compound; space group; system; method; remark; result; lab value
InGaAlAs3 (10-10) surface; #186; 7.1 Å thick film; HSE06@PBE; -; theoretical band gap 1.7 eV; -
YSc4GaN6; #65; -; DFT (r2SCAN); -; "lattice constant a 4.562 Å; lattice constant b 13.54 Å; lattice constant c 4.558 Å; density 4.985 g/cm³; mean distance to the nearest neighbour 2.225 Å; mean distance from Y to its 6 nearest neighbours 2.298 Å"; -
ordered In0.5Ga0.5Sb; #8; -; MACE-MPA-0 (machine-learned potential); without LO-TO splitting; highest zone-center phonon frequency 118 cm-1; -
Al2TaNbO8; #8; -; DFT (PBEsol); -; "lattice constant a 12.16 Å; lattice constant b 3.775 Å; lattice constant c 6.464 Å; density 5.357 g/cm³; mean distance to the nearest neighbour 1.864 Å; β of the conventional cell 107.8 °"; -
Ga4Al2P3SbAs2; #8; -; DFT (PBEsol); -; hole mass (harmonic mean over directions) 0.173 m_e; -
PdAsP; #9; -; DFT-LDA; -; volume 17 Å³/atom; -
cuprite (cuprous oxide); -; zinc atom occupying a copper lattice site, 1 out of 16; DFT (PBEsol); -; substitution energy 0.1 eV; -
rubidium hexachlorotellurate; #225; -; DFT-LDA; -; "lattice constant a 9.887 Å; density 3.514 g/cm³; mean distance to the nearest neighbour 2.738 Å; mean distance from Cl to its nearest neighbour 2.521 Å"; a = 10.25 Å (K2PtCl6 type (J1_1)), density = 3.16 g/cm³